Computed values

[HISS] interstitial hydrogen near the interface between amorphous Al2O3 and the underlying amorphous SiO2, 1.5 Å deep in the amorphous SiO2 measured from interface #2, number of bonds: 1 to O for charge +1 e, 1 to Al for charge -1 e (remark: one site in one model; a metastable level in HSE06; the H stays a proton, with its electrons on the stack's own atoms; the same calculation in HSE06 missed its lab check): transition level above valence band of amorphous Al2O3 (+1/0) = 6.13 eV, transition level above valence band of amorphous Al2O3 (0/-1) = 3.36 eV
[r²SCAN] amorphous InGaZnO_x (In/Ga/Zn molar ratio 3/2/1), O atom (bonded to 2 In, 1 Ga and 1 Zn; 3.26 Å from the defect) at an O vacancy holding one H (charge +1; as H on metal; the missing O was bonded to 3 In and 1 Ga; nearest metals Ga at 2.1 Å, In at 2.2 Å, In at 2.3 Å, In at 2.6 Å and Zn at 3.6 Å) (remark: not checked against measurements; a learned potential made the glass; without the cell's charged background, about 0.2 eV higher per unit of positive charge; with the core hole its sign may differ): initial-state O 1s binding-energy shift (relative to its element's mean in the defect-free film) = 0.13 eV, initial-state O 1s binding-energy shift (relative to the same atom without the defect) = -0.03 eV